DFT results

Task: estimate the GGA-PBE result for GeSi5P4N4 (space group Pm).
Answer: mean distance from N to its 3 nearest neighbours 1.817 Å and mean distance from P to its 3 nearest neighbours 2.262 Å

Task: estimate the GGA-PBE result for Na2BrCl (space group P4/mmm).
Answer: transverse speed of sound in a polycrystal 2.190 km/s and elastic Debye temperature 246.9 K

Task: estimate the MACE-MPA-0 (machine-learned potential) result for Sc9Al6C2N13 (space group Cm) (far pair).
Answer: interaction energy of the pair (negative for attraction) 0.267 eV

Q: What does r²SCAN give for Vac$_{Cl}^{×}$ (6-fold site) in Suzuki-type Li$_{6}$MgCl$_{8}$ (space group Fm$\bar{3}$m) (calculated in a cell of 30 atoms)?
A: The net spin moment of the cell is 1 μB and the largest spin moment on one atom is 0.014 μB.

Task: estimate the GGA-PBEsol result for chalcopyrite MgSiAs2 (space group I-42d) (remark: doubtful).
Answer: static dielectric constant 12.5

Q: What does GGA-PBEsol give for In$_{Sn}$ in cubic barium metastannate (sublattice concentration 1/8)?
A: The substitution energy is 2.07 eV.

Q: What does GGA-PBEsol give for a film, in (110) orientation, of lutetium monoselenide (approximately 10 Å thick, with Sn on the outermost Lu sites)?
A: The work function is 3.58 eV.

Task: estimate the HSEsol result for a 2D form of Al$_{4}$Ga$_{2}$Se$_{3}$S$_{3}$ (remark: doubtful: it includes the strain energy of another functional's geometry).
Answer: energy of mixing from Ga2SeS and Al2SeS as such sheets 0.692 meV/atom

Task: estimate the rev-vdW-DF2 result for a 2D form of lead(II) oxalate (space group P$\bar{1}$) (1-layer).
Answer: cleavage energy 0.50 J/m2

Q: What does PET-OMAD-S (machine-learned potential) give for Al$_{5}$InN$_{6}$ (space group C2/m)?
A: The formation energy is -1.03 eV/atom.

Q: What does LDA give for Ni$_{2}$Cu (space group P$\bar{3}$m1)?
A: The magnetic moment is 0.29 μB/atom.

Q: What does GGA-PBEsol give for the (110) LiZn surface (space group Pm$\bar{3}$m) (12.9 Å thick film)?
A: The density of states within about 0.2 eV of the Fermi level is 0.403 states/eV per atom.

Task: estimate the HSE03 result for HfTiO4 (space group P21).
Answer: computed band gap 3.80 eV
When HfTiO4 (orthorhombic, Pbcn) is measured, the optical gap is 3.42 eV (film, annealed, indirect allowed transition, XPS Hf:Ti 0.38:0.62, optical absorption).

Q: What does SevenNet-0 (machine-learned potential) give for RuSi$_{2}$ (space group Fm$\bar{3}$m)?
A: The volume is 15.3 Å³/atom.

Task: estimate the PET-MAD-S 1.6 (machine-learned potential) result for Pt$_{2}$Cu$_{3}$ (space group R$\bar{3}$m) (remark: without LO-TO splitting).
Answer: highest zone-center phonon 251 cm-1

Task: estimate the GGA-PBE result for Vac$_{Si}^{×}$ (site 4 of 4) in GeSi$_{2}$ (space group C2/m) (calculated in a cell of 36 atoms).
Answer: computed gap between filled and empty levels 0.000 eV

Q: What does GGA-PBE give for the (100) hafnium zirconate surface (space group Pmmn) (7.1 Å thick film)?
A: The computed smallest direct gap is 3.586 eV.

Task: estimate the PET-OMAD-S (machine-learned potential) result for Vac$_{Al}^{×}$ in lithium aluminide (space group I4$_{1}$/amd) (biaxially strained by -0.75% in the (001) plane, supercell of 32 atoms, aluminum-rich).
Answer: formation energy 0.88 eV

Q: What does rev-vdW-DF2 give for a sheet of GeBiSbTe4 (space group R3m) (2 layers)?
A: The mean distance to the nearest neighbour is 3.024 Å, the height between the outermost atoms is 24.75 Å and the mean spacing of the layers is 13.78 Å.

Task: estimate the GGA-PBE result for Nb$_{Zr}$ in tetragonal zirconium(IV) oxide (sublattice concentration 1/8).
Answer: substitution energy 3.28 eV

Q: What does EAM (force field) give for the (110) surface of Co2Cu2Al (space group Imm2) (4.1 Å film)?
A: The surface energy is 1.57 J/m2.

Task: estimate the HSE06@PBE result for a sheet of Ga2SeS (remark: doubtful).
Answer: ionization potential 6.35 eV

Q: What does GGA-PBEsol give for the (110) half-Heusler TiNiSi surface (7.9 Å thick film) (remark: doubtful: the gap is so narrow that the bands may be crossed or inverted)?
A: The computed smallest direct gap is 0.177 eV.

Task: estimate the rigid-ion Morse (force field) result for MgZnSn$_{2}$O$_{6}$ (space group R3).
Answer: shear modulus (Hill average) 64.38 GPa, Young's modulus (Hill average) 168.9 GPa, highest zone-centre vibration of the computed cell 753.3 cm⁻¹ and energy of mixing from ZnSnO3 and MgSnO3 in the R-3 structure 0.130 meV/atom

Task: estimate the r²SCAN result for Vac$_{N}^{×}$ (next to 1 Al and 3 B) in AlBN$_{2}$ (space group R3m) (28-atom supercell, elemental reference states) (remark: doubtful).
Answer: formation energy 4.91 eV

Q: What does LDA give for a 2D form of Sb$_{2}$Cl$_{3}$I$_{3}$ (space group P31m) (1-layer)?
A: The formation energy is -0.82 eV/atom.

Task: estimate the GGA-PBEsol result for Pb4CdSTe4 (space group R3m).
Answer: electron effective mass 0.16 m_e

Task: estimate the PET-OMAD-S (machine-learned potential) result for the (101) surface of RuNiSi4 (space group P4/mmm) (6.4 Å film).
Answer: surface energy 1.29 J/m2

Q: What does GGA-PBEsol give for the (11$\bar{2}$0) PbSb2O6-type calcium metaantimonate surface (5.3 Å thick film)?
A: The surface energy is 1.29 J/m2.

Q: What does r²SCAN give for O$_{i}^{×}$ in Hf$_{2}$SnGeO$_{8}$ (space group Immm) (36-atom supercell, elemental reference states)?
A: The formation energy is 1.58 eV.

Q: What does GGA-PBE give for a (111) film of K (about 12 Å thick, with In for the outermost K) (remark: doubtful)?
A: The density of states within about 0.2 eV of the Fermi level is 1.319 states/eV per atom.

Q: What does GGA-PBEsol give for the (010) HfSnO$_{4}$ surface (space group Cmmm) (3.4 Å thick film)?
A: The mean distance to the nearest neighbour is 2.036 Å, the distance between the film's outermost nuclei is 2.597 Å and the shortest distance between two atoms is 2.013 Å.